Simulation summary

r2SCAN predicts that an Y atom occupying a Hf lattice site complexed with an Al atom occupying a Hf lattice site in m-hafnium oxide has a metastable (2−/−) level relative to the valence band maximum of 0.64 eV.